First-principles data

[LDA] MnBr2 (P63mc): largest single-site spin moment (m_max) = 4.276 μB, magnetocrystalline anisotropy energy (positive for an easy axis) = 0.018 meV per atom, magnetocrystalline anisotropy energy per unit volume (positive values favor an easy axis) = 0.110 MJ/m³, local orbital moment on the most magnetic species = 0.018 μB [expt.: MnBr2 (trigonal, P-3m1): ordered moment = 5 μB (for Mn, 1.35 K)]
[PBEsol] (110)-oriented NiGaO3 surface (R-3), thickness t = 8.0 Å: largest single-site spin moment (m_max) = 0.762 μB
[HSE06] (11-20)-oriented Ru2Co3Ni surface (P3m1), thickness t = 6.5 Å: largest single-site spin moment (m_max) = 2.169 μB
[revTPSS] kieserite-type H2MnSeO5 (remark: not the ground state): largest single-site spin moment (m_max) = 4.543 μB